ScRh6SiP3 (P-6) by r²SCAN → net magnetic moment μ 0.00 μ_B/atom
LaC (P-1) by r²SCAN → E_form -0.29 eV/atom
orthorhombic LaTeCl (Pnma) by optB86b-vdW → E_form -2.14 eV/atom
tetragonal Ca5Au3 (I4/mcm), (001) slab by r2SCAN+rVV10 → specific surface energy 0.70 J m-2
monoclinic Ti2O(PO4)2 (C2/m) by r²SCAN → bulk modulus K 90 GPa
orthorhombic Te2SO7 (Pmn21) by r2SCAN+rVV10 → κph,a (300 K, r2SCAN BTE) 1.62 W/mK, r2SCAN lattice thermal conductivity κL in the b direction at 300 K from the phonon Boltzmann equation 1.50 W/mK, phonon thermal conductivity along the c axis at 300 K from r2SCAN Boltzmann transport calculations 2.08 W/mK, phonon MFP at 50% of cumulative κL at 300 K from the Boltzmann transport equation with r2SCAN 15.6 nm, r2SCAN-BTE orientationally averaged lattice thermal conductivity at 300 K in the isotopically pure limit 1.74 W/mK, r2SCAN BTE 4ph share of heat-carrying phonon scattering at T = 300 K 15.0 %
rhombohedral CdAlBiTe (R3m), (11-20) slab by r2SCAN+rVV10 → ionization energy 4.97 eV
trigonal EuIr2P2 (P3221) by HSE → theoretical minimum direct energy gap 0.70 eV
orthorhombic Gd2WO6 (P212121) by HSE → phonon mean free path at 50% cumulative lattice thermal conductivity at 300 K (BTE, HSE06) 45.4 nm, fractional four-phonon scattering rate Γ4/Γ_tot of heat-carrying phonons at 300 K from the HSE06 Boltzmann transport equation (BTE) 3.8 %
orthorhombic CaNb3O6 (Immm) by r2SCAN+rVV10 → E_form -2.94 eV/atom
TiSe5 (Cmcm) by r2SCAN+D4 → bulk modulus K 30 GPa
Hf3NbC4 (R-3m) by r²SCAN → E_form -0.99 eV/atom